First-principles data

1. gaseous In(iPr)2, name: diisopropylindium: binary-encounter-Bethe (BEB) theory on Hartree-Fock orbitals with an ωB97M-V threshold (remark: not checked against measurements) total electron-impact ionization cross section Q$_{ion}$(50 eV) 20.1 Å², total electron-impact ionization cross section Q$_{ion}$(70 eV) 21.1 Å², total electron-impact ionization cross section Q$_{ion}$(100 eV) 20.4 Å², total electron-impact ionization cross section Q$_{ion}$(200 eV) 16.2 Å², total electron-impact ionization cross section Q$_{ion}$(500 eV) 9.57 Å², total electron-impact ionization cross section Q$_{ion}$(1000 eV) 5.83 Å²
2. gaseous BMe2(OH2), name: aquadimethylboron: binary-encounter-Bethe (BEB) theory on Hartree-Fock orbitals with an ωB97M-V threshold (remark: not checked against measurements) total electron-impact ionization cross section Q$_{ion}$(50 eV) 10.6 Å², total electron-impact ionization cross section Q$_{ion}$(70 eV) 11.1 Å², total electron-impact ionization cross section Q$_{ion}$(100 eV) 10.7 Å², total electron-impact ionization cross section Q$_{ion}$(200 eV) 8.40 Å², total electron-impact ionization cross section Q$_{ion}$(500 eV) 4.90 Å², total electron-impact ionization cross section Q$_{ion}$(1000 eV) 2.96 Å²
3. gaseous Rh(Me-amd)(CO), name: carbonyl(N,N'-dimethylacetamidinato)rhodium: binary-encounter-Bethe (BEB) theory on Hartree-Fock orbitals with an ωB97M-V threshold (remark: not checked against measurements; Hartree-Fock's electronic state may differ from DFT's) total electron-impact ionization cross section Q$_{ion}$(50 eV) 20.8 Å², total electron-impact ionization cross section Q$_{ion}$(70 eV) 22.4 Å², total electron-impact ionization cross section Q$_{ion}$(100 eV) 22.2 Å², total electron-impact ionization cross section Q$_{ion}$(200 eV) 18.2 Å², total electron-impact ionization cross section Q$_{ion}$(500 eV) 11.0 Å², total electron-impact ionization cross section Q$_{ion}$(1000 eV) 6.73 Å²
4. gaseous RhCp(PMe3), name: (cyclopentadienyl)(trimethylphosphine)rhodium: binary-encounter-Bethe (BEB) theory on Hartree-Fock orbitals with an ωB97M-V threshold (remark: not checked against measurements; Hartree-Fock's electronic state may differ from DFT's; a ground state's spin is unsure) total electron-impact ionization cross section Q$_{ion}$(50 eV) 27.9 Å², total electron-impact ionization cross section Q$_{ion}$(70 eV) 29.4 Å², total electron-impact ionization cross section Q$_{ion}$(100 eV) 28.5 Å², total electron-impact ionization cross section Q$_{ion}$(200 eV) 22.5 Å², total electron-impact ionization cross section Q$_{ion}$(500 eV) 13.2 Å², total electron-impact ionization cross section Q$_{ion}$(1000 eV) 8.01 Å²